According to SevenNet-l3i5 (machine-learned potential), ordered In₀.₆Al₀.₄As₀.₂Sb₀.₈ in R3m (at 1.5 GPa) (remark: without LO-TO splitting) has a highest phonon wavenumber at q = 0 (without LO–TO splitting) of 335 cm-1.
According to HSE06, LiHg₂TlSeS₃ in Cm (remark: doubtful: it includes the strain energy of another functional's geometry) has a ΔE_mix vs. I4̄2m LiHg₂TlS₄ and I4̄2m LiHg₂TlSe₄ of 2.588 meV per atom.
At the r2SCAN+rVV10 level, MoFeCoPb in F4̄3m shows a DOS near E_F (about ±0.2 eV) of 0.853 states/eV per atom, a mean carrier speed at the Fermi energy of 2.091 10⁵ m/s, a degree of spin polarisation around E_F of 69.70 % and a highest spin moment of any atom of 1.695 Bohr magnetons.
According to r2SCAN, LiAuPbTe2 in P2/c has an average high-frequency dielectric constant of 10.71 and a long-wavelength refractive index n_∞ averaged over polarisation directions of 3.273.
According to HSE06, Sr2HFCl2 in P-4m2 has a lowest zone-center optical phonon frequency (negative if imaginary) of 102.1 cm-1.
According to PBEsol, ScMnFe₃Co in R3m has a DOS near E_F (about ±0.4 eV) of 0.956 states/eV per atom, a degree of spin polarisation around E_F of 5.45 %, a modulus of rigidity (Hill average) of 81.67 GPa, a Hill Young's modulus E_H of 209.9 GPa, a highest Γ-point phonon frequency of the simulation cell of 393.9 cm-1 and a highest spin moment of any atom of 3.357 Bohr magnetons.
At the HSE06 level, IrPS in P2₁3 shows an average volume per atom of 15 Å³ per atom.
According to TM, TaHfWMo in F4̄3m has an average volume per atom of 17 Å³ per atom.
At the PBEsol level, Pt2Zn2Sn in P-3m1 shows an average volume per atom of 17 Å³ per atom.
According to PET-OMat-S (machine-learned potential), LaRh₂PtB in P4/mmm has an average volume per atom of 16 Å³ per atom.
According to r2SCAN, AlBAs2 in P-4m2 (-0.8% uniaxial strain along [001]) has a strain energy E_s of 0.602 meV per atom and a longitudinal stress in uniaxial tension (+) or compression (−) of -1.307 GPa.
At the PET-OMAD-S (machine-learned potential) level, Ba₂SrCu₃O₆ in C2/m ((100) biaxial strain, ε = +0.8%) (remark: without LO-TO splitting) shows a highest phonon wavenumber at q = 0 (without LO–TO splitting) of 436 cm-1.
According to PBEsol+U, CaSi₂ in P6/mmm (in the unit cell of BaSi₂) has a lowest zone-center optical phonon frequency (negative if imaginary) of -174.5 cm-1.
At the HSE06 level, SbNbO₄ in Cmc2₁ ((001) biaxial strain, ε = -1.6%) shows a d_max from Sb to its first coordination shell of 2.191 Å and a relative change in the (001) interplanar spacing of 1.795 %.
According to MACE-MPA-0 (machine-learned potential), VRhCo₄ in F4̄3m (remark: without LO-TO splitting) has a highest phonon wavenumber at q = 0 (without LO–TO splitting) of 320 cm-1.
According to LDA, ordered Hg₀.₂Zn₀.₈Te in I4̄m2 (at 2 GPa) has a calculated lowest direct band-gap energy E_dir of 0.574 eV.